With ωB97X-D3(BJ), we obtain for the gas-phase oxidative addition RuH2(PF3)3 + CH3OH → RuH3(CH3O)(PF3)3 (remark: a species has a lower, rearranged form; a species is a high-lying quintet, not what would really form) a Hirshfeld charge of the ruthenium atom in the product of 0.30 e.